Calculated properties

Q: What does r²SCAN on HSE06 geometries give for Ir on the Al site in alpha-Al2O3 (charge +2, spin 1, about C1 symmetry, nucleus: O with 1 Ir at 1.87 Å and 3 Al at 1.92 to 2.12 Å, 1.87 Å from the atom with the most spin) (remark: in a test radical the isotropic part was over 25% off the all-electron value)?
A: The isotropic ¹⁷O hyperfine constant A_iso is -17.1 MHz and the axial component of the ¹⁷O hyperfine tensor, (A∥ − A_iso)/2 is 10.5 MHz.